At the transition-state theory on r²SCAN+rVV10 level, the reaction Ge2H6 → GeH2(GeH3)* + H* (opening one of the surface's Si-O bonds) on dried amorphous SiO2, with strained, exposed Si and 1.4 free OH per nm² (1.45 nm² cell, gas at 10 Pa) (remark: this method missed its lab check on sticking probabilities; one patch of a glass that a learned potential made; the product can fall back, so it assumes a further step that takes 1 s; the slab has a lower form) shows a log10(r_net / s⁻¹) per site at 150 °C, competing reactions neglected of -2.9, a log10(r_net / s⁻¹) per site at 250 °C, competing reactions neglected of -3.9, a log10(r_net / s⁻¹) per site at 350 °C, competing reactions neglected of -5.3 and a log10(r_net / s⁻¹) per site at 450 °C, competing reactions neglected of -6.3.
At the PBEsol ΔSCF on r²SCAN+rVV10 geometries level, an N atom (bonded to 2 H and N, and to Ga of the surface; donating 2 H bonds to O) of intact adsorbed N2H4 on amorphous InGaZnO4 with 6.9 OH groups/nm² (adsorption density 0.86 nm⁻²) (remark: its lab check passed, but had no case like this; one small patch, and a learned potential made the glass; the surface is metastable, as it has a lower form) shows an EB(N 1s) (adsorbate-free surface E_vac = 0, calibrated to one experimental line) of 405.05 eV.
According to r²SCAN on r²SCAN+rVV10 geometries, a free-standing (001) film of 6 cation layers cut from monoclinic (P21/c) HfO2 (with 1 × (O replaced by 2 Cl) on each face per 26 Å² cell) (remark: not checked against measurements) has a surface energy (mean of both faces, relative to the crystal and free HCl and H2O at 0 K) of 0.81 J/m², an excess energy over the bulk monoclinic (P21/c) polymorph and free HCl and H2O molecules at 0 K of 223.3 meV per cation, a substitution energy per O replaced with 2 Cl, relative to the clean slab, with HCl as reactant and H2O as by-product (negative if exothermic) of -1.568 eV and a magnitude of the vacuum-level step across the film of 0.00 eV.